First-principles data

A sheet of In3GaSe3S (Pm) (1 layer) was studied in PBE0@PBE (remark: doubtful), where its electron affinity equals 3.63 eV. Within DFT-PBE, a two-dimensional (2D) nanosheet of HfSSe (P3m1, #156) (1 layer) is found to have an electron affinity of 5.07 eV. Si3GeSn2(11-20) surface (P3m1, #156) (8.2 Å film, hydrogen-capped) was studied in DFT-PBEsol, where its electron affinity equals 3.57 eV. Within DFT-PBEsol, diamond cubic elemental silicon(111) surface (12.6 Å film, hydrogen-capped) is found to have an electron affinity of 3.87 eV. Within DFT (LDA), a two-dimensional (2D) nanosheet of GeBiSbSe4 (R3m, #160) (1 layer) (remark: doubtful) is found to have an electron affinity of 5.77 eV. Within DFT-PBE, c-boron monophosphide(110) surface (8.0 Å film) is found to have an electron affinity of 5.12 eV. Within DFT-r2SCAN, Cd2SSe(100) surface (Pmn21, #31) (4.2 Å film) is found to have an electron affinity of 3.71 eV. hafnium titanate(010) surface (P21/c, #14) (9.5 Å film) was studied in WC, where its electron affinity equals 4.82 eV.